[r2SCAN+rVV10] BiSbSe2Te in R3m, sheet, 2 layers: electron affinity = 4.70 eV
[PET-OMat-S (machine-learned potential)] Pt2SiGe in Pmc21: highest Γ-point phonon frequency of the simulation cell = 369.8 1/cm, alloy formation enthalpy from the Pnma parent compounds PtSi and PtGe = 17.75 meV/atom
[GGA-PBEsol] ZrNb3C4 in R-3m: mean density of states in a window of roughly ±0.2 eV centred on EF = 0.326 states/eV per atom
[GGA-PBE] AgBS2 in I-42d: compression modulus = 92 GPa
[GGA-PBEsol] Ba2CuH6 in Cmce, O-on-H substitution (site 3 of 3), 4.17% O: lattice parameter a = 14.38 Å, cell length b = 5.758 Å, lattice parameter c = 5.758 Å, average distance from the dopant site to its nearest neighbor = 1.936 Å, relative variation of the volume per atom = 0.911 %
[GGA-PBE] A15 Nb3Si: compression modulus = 181 GPa
[GGA-PBE] LiIrAl2 in Fm-3m, neutral vacant Ir site, 32-atom cell: mean density of states in a window of roughly ±0.4 eV centred on EF = 0.352 states/eV per atom
[LDA] ZrLi(100) surface in P4/nmm, 7.5 Å film: work function = 3.21 eV